Computed values

Compound & Case & Theory & Remark & Result \\
\hline
hydroxylated α-Al2O3(0001), with 5.1 terminal OH and 5.1 bridging OH per nm² & C atom (in C9H17N2Zr; bonded to H, 2 C and Zr; one of 5 alike) of the adsorbed product of the step O-H* + ZrCp(NMe2)3 → O-Zr(C5H5)(NMe2)2* + HNMe2, coverage 0.73 per nm² & r²SCAN+rVV10 & the product may have lower forms & bond length C-H 1.08 Å; shortest bond length C-C 1.41 Å; longest bond length C-C 1.42 Å; bond length C-Zr 2.55 Å; height above the adsorbate-free surface's top heavy atom 2.2 Å \\
(101)-oriented α-cristobalite SiO$_2$ with a single-silanol surface concentration of 4.9 × 10¹⁴ cm⁻² & C atom (in a molecule with no bond to the surface; bonded to 3 H and O; one of 3 alike) of intact adsorbed B(OMe)3, θ = 0.61 nm⁻² & r²SCAN+rVV10 & - & bond length C-H 1.09 Å; bond length C-O 1.44 Å; height above the adsorbate-free surface's top heavy atom 1.2 Å \\
Ge(100)-p(2×2) (clean, buckled dimers) & C atom (bonded to 3 H and C; one of 2 alike) of intact adsorbed Ru(EtCp)2, θ = 0.78 nm⁻² & r²SCAN+rVV10 & partly dissociated, with a bond stretched by over 18% & bond length C-H 1.09 Å; bond length C-C 1.52 Å; height above the adsorbate-free surface's top heavy atom 2.7 Å \\
β-Si$_3$N$_4$(0001) surface with 6.0 OH and 6.0 NH groups per nm² & C atom (bonded to 3 H and Al; one of 2 alike) of intact adsorbed AlMe2(OiPr), θ = 0.67 nm⁻² & r²SCAN+rVV10 & the surface is metastable, as it has a lower form & bond length C-H 1.09 Å; bond length C-Al 1.96 Å; height above the adsorbate-free surface's top heavy atom 2.3 Å \\
aminated m-HfO$_2$(001) (3.8 μ-NH$_2$ nm⁻², 3.8 μ-OH nm⁻²) & C atom (bonded to H, O and 2 C) of intact adsorbed iPrOH, θ = 0.95 nm⁻² & r²SCAN+rVV10 & the surface is metastable, as it has a lower form & bond length C-H 1.09 Å; bond length C-O 1.44 Å; bond length C-C 1.52 Å; height above the adsorbate-free surface's top heavy atom 2.1 Å \\